First-principles data

## TaN(100) (cubic, clean, distorted), surface Ta atom (bonded to 5 N, and to Cl of the adsorbate; 0.6 Å below the adsorbate-free surface's top heavy atom; one of 3 alike) beside reacted InCl3 (split into Cl2In (on Ta) and Cl (on Ta)), adsorption density 0.65 nm⁻²
r2SCAN ΔSCF on r2SCAN+rVV10 geometries results
remark: its lab check passed, but had no case like this; the thin slab distorts; the surface is metastable, as it has a lower form; the slab is probably too thin, so it may be 0.4 eV off; other products may be lower
ΔBE(Ta 4f7/2) vs. the substrate peak: 0.07 eV
Ta 4f7/2 XPS shift due to initial-state effects, measured from the substrate's own peak: -0.03 eV
relaxation contribution to the Ta 4f7/2 chemical shift with respect to the substrate peak: 0.10 eV